| Formula | Symmetry | System | Theory | Remark | Result |
|---|---|---|---|---|---|
| alpha-Al2O3 | R-3c | Cl on O's site next to F on O's site, charge +1, spin 1/2, about C1 symmetry, nucleus: Al with 5 O at 1.80 to 2.20 Å, with the most spin | DD-PBE0 on HSE06 geometries | this charge is never the stable one | ²⁷Al C_Q -5.88 MHz; Voronoi spin population of the atom 0.242 electrons |
| product complex of the gas-phase protolysis RhCp(CO)2 + CH3SH → Rh(CH3S)(CO)2 + CpH | - | in the singlet electronic state | PBE0-D3(BJ)//ωB97X-D3(BJ) | not checked against measurements | enthalpy relative to the separated reactants at 298 K 11.7 kJ/mol |
| interstitial H close to the interface of a nitrided SiO2 layer on 4H-SiC(11-20) | - | 0.2 Å into the 4H-SiC from interface 1, bonded to 1 N at charge +1, bonded to 1 Si at charge -1 | HSE06 hybrid DFT | one site in one model; shallow levels aren't counted | stable charge state at the VBM of 4H-SiC 1 e; stable charge state at the CBM of 4H-SiC -1 e |
| the aqueous cleavage of the Si-O bond of Si(C(CH3)3)(CH3)2-OSiH3 (a cluster model of a silylated oxide or low-k film) by F⁻ | - | 3 further explicit waters, etchant at 1 mol/L, associative path | B3LYP-D4/C-PCM | this method missed its lab check | free energy difference at 25 °C between the two points that fix the ωB97M-V barrier (upper minus lower) 128.8 kJ/mol |